DFT results

Compound  Symmetry  Functional  Remark  Density [g/cm³]  measured
Ba$_2$SrPt  Cmmm, No. 65  r2SCAN+rVV10  elastically unstable  4.77  -
tetragonal Aurivillius-phase BaBi$_4$Ti$_4$O$_{15}$  -  r2SCAN meta-GGA  -  7.74  BaBi4Ti4O15 (bismuth layer structure): density = 7.473 g/cm³ (theoretical (X-ray) density)
SrLaAgS$_3$  Cmcm, No. 63  r2SCAN+rVV10  elastically unstable  4.85  -
SrMgF4  P21/c  r2SCAN meta-GGA  elastically unstable  3.87  SrMgF4 (Cmcm): density = 3.9 g/cm³ (X-ray density, X-ray powder diffraction)
V$_2$Mo  I4/mmm, No. 139  r2SCAN meta-GGA  elastically unstable  7.85  -
Ge4SiSe6  Cc  r2SCAN+rVV10  elastically unstable  4.37  -
SrIn$_2$TiF$_8$  P2/m, No. 10  r2SCAN+U+rVV10  -  4.25  -
V$_2$NiPt$_9$  P4/mmm, No. 123  r2SCAN meta-GGA  -  18.2  -